DFT results

Ti(C₂H₅)(CH₃)Cl₂* → Ti(CH₃)Cl₂* + C₂H₅* on Al-terminated γ-TiAl(110) was studied in harmonic transition-state theory on rev-vdW-DF2 (remark: this method missed its lab check on barriers), where its log10 k_fwd (s⁻¹) at 200 °C equals 6.7, its log10 k_fwd (s⁻¹) at 300 °C equals 7.9, its log10 k_fwd (s⁻¹) at 400 °C equals 8.8 and its log10 of the backward rate constant in site⁻¹ s⁻¹ at 300 °C and unit coverages equals 9.4.
[NbOF₃(OH)₂]²⁻ dissolved in water (singlet state, octahedral geometry) was studied in ωB97M-V/SMD//B3LYP-D4 with 12 explicit outer waters, where its total charge on the outer waters from IAO population analysis equals -0.45 e.